Simulation summary

When H added to a threefold-coordinated Si atom (bonded to three C) near the 4H-SiC(1-100)–SiO2 interface (0.4 Å on the 4H-SiC side of interface 2) is calculated with HSE06 (remark: one site in one model; a lower structure may be missing; the defect moves or rebonds away from this site; this method missed its lab check), the transition level above valence band of 4H-SiC (+1/0) is 0.18 eV.